First-principles data

clean Co(0001) surface, reaction CoCp(CO)2 → Co(CO)2* + C5H5* (CoCp(CO)2 = dicarbonyl(cyclopentadienyl)cobalt) at a full inhibitor layer of aniline (bound by aniline → C6H6N* + ½ H2; 2.0 per nm²), less one molecule per cell,, in-plane cell area 1.47 nm², pressure of the gas 10 Pa / transition-state theory on rev-vdW-DF2//r²SCAN+rVV10 (remark: not checked against measurements; from a constrained structure, not a true saddle; other bonds change too; the product can fall back, so it assumes a further step that takes 1 s; with estimated vibrations) / log10 of net reaction events per site per second at 150 °C, disregarding competing reactions -9.6 / log10 of net reaction events per site per second at 250 °C, disregarding competing reactions -7.7 / log10 of net reaction events per site per second at 350 °C, disregarding competing reactions -6.4
TiN(111), with a full layer of O in the places of the next N, and H on one O in three, carrying the product of O-H* + CoCp2 → O-Co(C5H5)* + CpH, reaction Co(C5H5)* + H2 → CoH* + CpH, in-plane cell area 0.93 nm², pressure of the gas 10 Pa / transition-state theory on r²SCAN+rVV10 (remark: not checked against measurements; the precursor's own reaction is doubtful; the reference surface isn't in its lowest form) / log10 of net reaction events per site per second at 150 °C, disregarding competing reactions -12.6 / log10 of net reaction events per site per second at 250 °C, disregarding competing reactions -8.9 / log10 of net reaction events per site per second at 350 °C, disregarding competing reactions -6.3 / log10 of net reaction events per site per second at 450 °C, disregarding competing reactions -4.5
W(110), with half a layer of O in threefold hollows (2×1), reaction MoO2Cl2 → MoO2Cl* + Cl* at a full inhibitor layer of (dimethylamino)trimethylsilane (bound by SiMe3(NMe2) → SiC3H9* + C2H6N*; 1.2 per nm²), less one molecule per cell,, 1.70 nm² cell, gas at 10 Pa / transition-state theory on rev-vdW-DF2//r²SCAN+rVV10 (remark: not checked against measurements; from a constrained structure, not a true saddle; the product can fall back, so it assumes a further step that takes 1 s; with estimated vibrations) / log10 of net reaction events per site per second at 250 °C, disregarding competing reactions 3.6 / log10 of net reaction events per site per second at 400 °C, disregarding competing reactions 2.2 / log10 of net reaction events per site per second at 550 °C, disregarding competing reactions -0.7
amorphous Al2O3 with 7.2 OH/nm², reaction C4H11O3Si* + H2 → Si(nBu)(OH)3 + H* at a full inhibitor layer of butyltrihydroxysilane (bound by Si(nBu)(OH)3 + OH* → SiC4H11O3* + H2O; 3.6 per nm²), in-plane cell area 1.11 nm², pressure of the gas 10 Pa / transition-state theory on optB88-vdW//r²SCAN+rVV10 (remark: r2SCAN+rVV10 missed its lab check on layers' densities and losses; one patch of a glass that a learned potential made; the slab has a lower form) / log10 of net reaction events per site per second at 150 °C, disregarding competing reactions -28.1 / log10 of net reaction events per site per second at 250 °C, disregarding competing reactions -20.8 / log10 of net reaction events per site per second at 350 °C, disregarding competing reactions -16.7 / log10 of net reaction events per site per second at 450 °C, disregarding competing reactions -14.1
bare Cu(111), reaction HfCp(NMe2)3 → Hf(C5H5)(NMe2)2* + NMe2* (HfCp(NMe2)3 = (cyclopentadienyl)tris(dimethylamido)hafnium) at a full inhibitor layer of octylphosphonic acid (bound by OctPO3H2 → PC8H18O3* + ½ H2; 5.4 per nm²), less one molecule per cell,, 1.48 nm² cell, gas at 10 Pa / transition-state theory on optB88-vdW//r²SCAN+rVV10 (remark: not checked against measurements; a surface atom is drawn up, over an unknown barrier; from a constrained structure, not a true saddle; the final products' energy is unknown; the inhibitors move aside, over an unknown barrier; the reference layer relaxed to a lower form; with estimated vibrations) / log10 of net reaction events per site per second at 150 °C, disregarding competing reactions -50.3 / log10 of net reaction events per site per second at 250 °C, disregarding competing reactions -41.7 / log10 of net reaction events per site per second at 350 °C, disregarding competing reactions -35.9
SiOCH, modeled as methylated amorphous SiO2 with 2.8 Si-CH3 and 1.4 OH per nm², reaction Ru(PhEt)(Et-chd) → Ru(PhEt)* + Et-chd (Ru(PhEt)(Et-chd) = (1-ethyl-1,4-cyclohexadiene)(ethylbenzene)ruthenium) at a full inhibitor layer of butylphosphonic acid (bound by BuPO3H2 + OH* → PC4H10O3* + H2O; 0.7 per nm²), in-plane cell area 1.45 nm², pressure of the gas 10 Pa / transition-state theory on rev-vdW-DF2//r²SCAN+rVV10 (remark: not checked against measurements; no saddle was found; one patch of a glass that a learned potential made; the products lie above the transition state; the slab may have a lower form; with estimated vibrations) / log10 of net reaction events per site per second at 150 °C, disregarding competing reactions -35.9 / log10 of net reaction events per site per second at 250 °C, disregarding competing reactions -28.2 / log10 of net reaction events per site per second at 350 °C, disregarding competing reactions -23.0
bare amorphous HfO2 substrate, reaction Mo(CO)6 → Mo(CO)5* + CO, in-plane cell area 1.19 nm², pressure of the gas 10 Pa / transition-state theory on rev-vdW-DF2//r²SCAN+rVV10 (remark: this method missed its lab check on sticking probabilities; one patch of a glass that a learned potential made) / log10 of net reaction events per site per second at 150 °C, disregarding competing reactions -2.9 / log10 of net reaction events per site per second at 250 °C, disregarding competing reactions -2.6 / log10 of net reaction events per site per second at 350 °C, disregarding competing reactions -2.3 / log10 of net reaction events per site per second at 450 °C, disregarding competing reactions -2.1
β-Si3N4(0001) with 6.0 OH and 6.0 NH per nm², carrying the product of O-H* + Ru(dmpd)2 → O-Ru(dmpd)* + Hdmpd, reaction Ru(dmpd)* + H2 → RuH* + Hdmpd, in-plane cell area 1.50 nm², pressure of the gas 10 Pa / transition-state theory on optB88-vdW//r²SCAN+rVV10 (remark: not checked against measurements; a spin crossing wasn't calculated; the precursor's own reaction is doubtful; the product can fall back, so it assumes a further step that takes 1 s; the saddle may be that of another motion; the slab has a lower form) / log10 of net reaction events per site per second at 150 °C, disregarding competing reactions -11.2 / log10 of net reaction events per site per second at 250 °C, disregarding competing reactions -11.1 / log10 of net reaction events per site per second at 350 °C, disregarding competing reactions -11.1 / log10 of net reaction events per site per second at 450 °C, disregarding competing reactions -10.5